First-principles data

| Formula | Symmetry | System | Method | Remark | Result |
|---|---|---|---|---|---|
| ε-Cu3Sn | Pmmn | (001) surface, ending in Sn over Cu | r2SCAN | - | specific surface energy 0.89 J/m2 |
| double perovskite La2CoIrO6 (0 1 0) surface | - | outermost layer 2 O, subsurface La | r2SCAN | - | specific surface energy 1.38 J/m2 |
| SnVI4 | C2/m | - | r2SCAN+U+rVV10 | - | E_exf 12.0 meV Å⁻²; E_exfoliation 64 meV per atom; interlayer binding energy for an energetically more favourable stacking 12.4 meV Å⁻² |
| MgHf5N6 (1 3 1) surface | C2/m, No. 12 | outermost layer MgHf5N6, subsurface MgHf5N6 | r2SCAN | - | Δz of surface Hf (positive away from the slab center) -0.11 Å; Δz of surface N (positive away from the slab center) 0.04 Å; Δz of surface Mg (positive away from the slab center) 0.01 Å |
| BiGeTe3 | P-31m, No. 162 | Te-site N | HSE06 | - | (0/−1) level relative to the valence band maximum 0.01 eV; (0/−1) level's depth below the conduction band minimum 0.74 eV |
| monoclinic potassium holmium double tungstate (2 2 -1) surface | - | outermost layer O, subsurface KWO, from the bulk band edges | r2SCAN | 4f levels left out | valence band maximum below the vacuum level 7.19 eV |
| ordered Sn0.25Ge0.75O2 | Immm, No. 71 | H at an interstitial site, optimal growth conditions for forming the defect | r2SCAN with HSE06 band edges | - | energy of formation for net charge +1 with the electron chemical potential at the VBM -1.75 eV; energy of formation for net charge 0 with the electron chemical potential at the VBM 1.51 eV |
| Ba2TeF2 (1 0 3) surface | I4/mmm, No. 139 | outermost layer F, subsurface Ba, from the bulk band edges | HSE06 | - | valence band maximum below the vacuum level 4.11 eV |